Simulation summary

crystal & symmetry & theory & remark & CBM effective mass [m_0] \\
\hline
ZrTi2Ni3Si3 & P3m1 & r²SCAN & - & 0.86 \\
Zn3Al2S5Se & #146 & DFT-LDA & - & 0.20 \\
Li2TiI6 (lithium titanium iodide) & #148 & r2SCAN+D3(BJ) & doubtful & 1.86 \\
ordered Al2Se0.5S2.5 & #1 & GGA-PBEsol & doubtful & 0.27 \\
AlSc3O6 (aluminum scandium oxide) & #146 & GGA-PBEsol & doubtful & 2.34 \\
ordered Hg0.2Cd0.8Se & #160 & r²SCAN & - & 0.06 \\
Ga2Al3N5 & R3m & r²SCAN & - & 0.26 \\
K4SiGeAs4 & I222 & r²SCAN & - & 1.15 \\
Pb2Zn3S2Te3 & #160 & r2SCAN+rVV10 & - & 0.52 \\
CaAgSeI & #166 & vdW-DF3-opt1 & - & 0.28 \\
TiAuIn intermetallic & #216 & HSE & - & 0.53 \\
Sc4S4TeSe & #12 & MGGAC & - & 0.78 \\
YInO3 (yttrium indium oxide) & #161 & GGA-PBEsol & - & 0.38 \\
Cu2GaAlTe4 & I-4 & DFT-LDA & doubtful & 0.20 \\
Cs4BeSb2 & R-3m & r²SCAN & - & 0.33 \\
ordered Al0.25In0.75Se2 & #8 & r2SCAN+D3(BJ) & - & 0.19 \\
AuAlTe2 (gold aluminum telluride) & #166 & r²SCAN & - & 0.28 \\
LiAgGa2Te4 (lithium silver gallium telluride) & #121 & BEEF-vdW & doubtful: the gap is so narrow that the bands may be inverted & 0.07 \\
TiSi5C6 & #156 & mTASK & - & 0.53 \\
In2Ga2AlSb5 (indium gallium aluminum antimonide) & #44 & r²SCAN & - & 0.03 \\
CsZnAs (cesium zinc arsenide) & #129 & LMBJ & - & 0.26 \\
In5GaP5Sb & #25 & HSE & - & 0.07 \\
Mg2PbS3 (magnesium lead sulfide) & #164 & WC & - & 0.37 \\
LiTiNO & Pmmn & DFT-LDA & - & 0.83 \\